DFT results

[r2SCAN] MgAgInSn [Cm]: plasma energy ħω_p = 4.63 eV, √⟨v_F²⟩ = 7.90 ×10⁵ m/s, resistivity–mean free path product (ρλ) = 19.9 ×10⁻¹⁶ Ω m², smallest principal plasma frequency = 3.17 eV, maximum plasma frequency = 5.52 eV, figure of merit ρλ along the optimal transport axis = 14.9 ×10⁻¹⁶ Ω m²
[r2SCAN] Pd8In2Se [Immm]: free-carrier plasma energy without interband screening = 4.02 eV, smallest principal value of unscreened ħω_p = 3.34 eV, Q_LSP (−ε′/ε″) at 633 nm = 0.34, solar energy absorption of an opaque layer = 39 %, daylight transmittance of a 10 nm film = 26 %, hyperbolic window width = 0.00 eV
[r2SCAN] RuV4S8 [P63/mmc]: average Bader charge of Ru = 0.73 e, average Bader charge of V = 1.43 e, average Bader charge of S = -0.81 e
[r2SCAN] Hf2FeAu [P4/mmm]: ρλ product along the least favorable axis = 28.8 ×10⁻¹⁶ Ω m²
[r2SCAN] SrPd5Sb3 [Cmcm]: plasma energy ħω_p = 2.94 eV, √⟨v_F²⟩ = 4.22 ×10⁵ m/s, resistivity–mean free path product (ρλ) = 26.2 ×10⁻¹⁶ Ω m², smallest principal plasma frequency = 2.46 eV, maximum plasma frequency = 3.43 eV, figure of merit ρλ along the optimal transport axis = 21.1 ×10⁻¹⁶ Ω m²
[r2SCAN] CoNi4Rh4 [I4/mmm]: μ_Co = 2.23 μB, μ_Ni = 0.92 μB, μ_Rh = 0.85 μB
[r2SCAN] Zr2Cr3Ir [Cmcm]: Zr 4d projected DOS at the Fermi level (states/eV per Zr atom) = 0.70, Cr 3d projected DOS at the Fermi level (states/eV per Cr atom) = 0.71, Ir 5d projected DOS at the Fermi level (states/eV per Ir atom) = 0.42
[r2SCAN+rVV10] NiAuBi4 [C2/c]: Ni 3d projected DOS at the Fermi level (states/eV per Ni atom) = 0.51, Au 5d projected DOS at the Fermi level (states/eV per Au atom) = 0.11, Bi 6s projected DOS at the Fermi level (states/eV per Bi atom) = 0.030, Bi 6p projected DOS at the Fermi level (states/eV per Bi atom) = 0.60
[r2SCAN+rVV10 shifted to the HSE06 gap] K3Ag3Sb2 [R-3m]: calculated offset of the absorption onset above the band gap = 0.01 eV, absorption threshold for vertical transitions at α = 10 μm⁻¹ = 2.12 eV, α_direct at λ = 589 nm = 9.5 per μm, ideal solar conversion efficiency of a 0.5 micron thick PV cell without phonon-assisted absorption = 29.0 %
[r2SCAN] Sc5Mg2NiPd2 [P4/mbm]: n(Sc 3d) per atom summed over filled states = 1.9, E_F-referenced center of mass of the occupied Sc 3d partial DOS = -1.63 eV, n(Ni 3d) per atom summed over filled states = 8.9, E_F-referenced center of mass of the occupied Ni 3d partial DOS = -2.08 eV, n(Pd 4d) per atom summed over filled states = 9.3, E_F-referenced center of mass of the occupied Pd 4d partial DOS = -3.84 eV
[r2SCAN] MnGa3 [P42/mnm]: volume = 16.6 Å³/atom
[r2SCAN] Li2Sc2ZrS6 [C2/m]: hole mass along the b-axis = 0.62 m₀, hole effective mass along a = 0.63 m₀, hole effective mass perpendicular to the ab plane = 1.3 m₀
[r2SCAN] CePtGe [Pmmn]: formation energy = -1.17 eV/atom
[r2SCAN+rVV10] Ca5Zn2Bi5 [C2/m]: electric field gradient V_zz at Zn = 1.77 ×10²¹ V/m², zinc electric field gradient (EFG) asymmetry parameter = 0.81, magnitude of e²qQ/h at the Zn site = 5.21 MHz, maximum zinc nuclear quadrupole resonance (NQR) frequency = 1.42 MHz
[r2SCAN+rVV10] Mn3Se2S4 [P3m1]: total magnetic moment per atom = 1.00 μB per atom
[r2SCAN] Ba2AuAl2 [C2/c]: Fermi-level density of states g(E_F) in the presence of SOC = 0.58 per eV per atom
[r2SCAN] La2NiRh3 [R-3m]: σ_abs/V for a small spherical nanoparticle in water at λ = 400–700 nm = 12 μm²/μm³, σ_abs/V for a small spherical nanoparticle in water at λ = 700–1350 nm = 3.5 μm²/μm³
[r2SCAN] BaMn2Ga9 [P6/mmm]: average Bader charge of Ba = 1.25 e, average Bader charge of Mn = 0.00 e, average Bader charge of Ga = -0.14 e
[r2SCAN] MnNi2Pt3 [Cmmm]: magnetic polarization J = 0.34 T, spin polarization at E_F = -47 %
[r2SCAN+rVV10] LaPd3Bi3 [P63/m]: n(Bi 6s) per atom summed over filled states = 1.8, E_F-referenced center of mass of the occupied Bi 6s partial DOS = -10.79 eV, n(Bi 6p) per atom summed over filled states = 3.2, E_F-referenced center of mass of the occupied Bi 6p partial DOS = -2.93 eV
[r2SCAN+U] La2MgMoO6 [P-1]: electron effective mass at 2° from the c axis = 1.7 m₀, electron effective mass along b = 2.8 m₀
[r2SCAN+rVV10] C20H32MnN6O12 [P-1]: hole effective density of states (Nv) at 300 K = 7e+20 cm^-3, energy separation to the next valence band of the same spin = 0.27 eV, absolute energy difference between the majority- and minority-spin VBMs = 1.78 eV
[r2SCAN] BaLaReN4 [P21/m]: E(VB) − E(VB−1) = 0.00 eV
[r2SCAN] Ca2Pt2Au [Immm]: n(Pt 5d) per atom summed over filled states = 9.4, E_F-referenced center of mass of the occupied Pt 5d partial DOS = -3.04 eV, n(Au 5d) per atom summed over filled states = 9.8, E_F-referenced center of mass of the occupied Au 5d partial DOS = -4.69 eV
[r2SCAN] Hf2Ta2Ru [I4/mmm]: real part ε_1 of the complex permittivity for 633 nm light = 4.0, ε_2 at 633 nm = 20
[r2SCAN] Pd4Pt5Ag2 [C2/m]: free-carrier plasma energy without interband screening = 4.35 eV, smallest principal value of unscreened ħω_p = 2.99 eV, Q_LSP (−ε′/ε″) at 633 nm = 0.79, solar energy absorption of an opaque layer = 26 %, daylight transmittance of a 10 nm film = 21 %, hyperbolic window width = 0.00 eV
[r2SCAN] CoNiRh4 [C2/m]: Co 3d projected DOS at the Fermi level (states/eV per Co atom) = 1.01, Ni 3d projected DOS at the Fermi level (states/eV per Ni atom) = 0.88, Rh 4d projected DOS at the Fermi level (states/eV per Rh atom) = 1.35
[r2SCAN+rVV10] ordered Rb0.5K0.375Li0.125Br [R-3m]: average Bader volume per Rb atom = 29.2 Å³, average Bader volume per K atom = 21.6 Å³, average Bader volume per Li atom = 5.0 Å³, average Bader volume per Br atom = 47.4 Å³
[r2SCAN] La3IrAu2 [C2/m]: L* value = 84, a* value = 5, CIE b* = 40, chroma (C*_ab) = 40
[r2SCAN+U] Rb2LiFeMo3O12 [Pnma]: formation energy relative to the convex hull = 1 meV atom⁻¹, calculated density = 3.90 g/cc
[r2SCAN+rVV10] K2LaCl5 [Pnma]: VBM-referenced center of mass of the occupied Cl 3p partial DOS = -1.07 eV
[r2SCAN shifted to the HSE06 gap] RbRhH4 [P-1]: calculated offset of the absorption onset above the band gap = 0.09 eV, absorption threshold for vertical transitions at α = 10 μm⁻¹ = 2.55 eV, α_direct at λ = 589 nm = 0.00 per μm, ideal solar conversion efficiency of a 0.5 micron thick PV cell without phonon-assisted absorption = 12.3 %